DFT results

Gd3Ag2Al7 (R-3m) was studied in r²SCAN, where its lightness in the CIE L*a*b* color space equals 80, its a* (CIELAB colour) equals 0.00, its b* (CIELAB color) equals 0.00 and its chroma (C*_ab) equals 0.00.

the yttrium nickel antimonide Y6NiSb2 (P-62m) was studied in r2SCAN+rVV10, where its plasma energy ħω_p equals 2.22 eV, its r.m.s. Fermi speed equals 3.00 ×10⁵ m/s, its ρ_0λ product equals 32.0 ×10⁻¹⁶ Ω m², its minimum plasma frequency equals 1.38 eV, its ħω_p (max) equals 3.32 eV and its ρ_0λ along the best axis equals 15.0 ×10⁻¹⁶ Ω m².

the Sr-Au-Sn compound Sr8Au2Sn (C2/m) was studied in r²SCAN, where its partial DOS of Sr 4d states at E_F per eV and Sr atom equals 0.48, its partial DOS of Au 5d states at E_F per eV and Au atom equals 0.027, its partial DOS of Sn 5s states at E_F per eV and Sn atom equals 0.010 and its partial DOS of Sn 5p states at E_F per eV and Sn atom equals 0.29.

Within r2SCAN+rVV10, the cesium rubidium bromide Cs2Rb3Br5 (C2/m) is found to have a hole effective mass m_h* at 19° from the (001) normal of 2.1 m₀, a hole eff. mass (19° from a) of 9.1 m₀ and a m_h* along b of 13 m₀.

Within HSE06, the barium sulfide BaS (Pm-3m) is found to have a theoretical smallest direct band-gap energy E_g,dir of 2.51 eV and a theoretical SOC-corrected band gap of 2.42 eV. When BaS (Fm-3m) is measured, the band gap is 3.78 eV. When BaS (NaCl type, Fm-3m) is measured, the smallest direct gap is 3.94 eV (single crystal, 2 K, direct gap at X point).

the Sc-Pt-Al compound Sc2Pt3Al5 (Cmc21) was studied in r²SCAN, where its N(E_F) with SOC equals 0.41 per eV per atom and its cohesive energy per atom with spin-orbit coupling (SOC) equals 5.20 eV per atom.

the rubidium potassium mercury chloride RbKHgCl4 (P21/m) was studied in r2SCAN+rVV10, where its m_h* along b equals 0.54 m₀.

Within r²SCAN, Sr2PdZn3Ge4 (P-4m2) is found to have a hyperbolic window width of 0.00 eV and a mean imaginary dielectric constant ε₂ due to interband transitions at wavelengths of 800 to 2500 nm of 35.

Within r²SCAN, Li3Ce2ScSe6 (C2/m) is found to have a shortest Li–Se distance of 2.71 Å, a shortest Sc–Se distance of 2.75 Å and a shortest Ce–Se distance of 2.95 Å.

Within r²SCAN, the lanthanum platinum boride La2Pt5B (I4mm) is found to have a volume of 19.7 A^3/atom.

Within r²SCAN, CeH2LaS2 (P-6m2) is found to have a saturation magnetic polarisation J_s of 0.11 T.

Within r2SCAN+rVV10, the uranium hafnium sulfide UHfS4 (Imma) is found to have a ρλ along the worst axis of 490 ×10⁻¹⁶ Ω m² and a spin polarization P of the electric current of 100 %.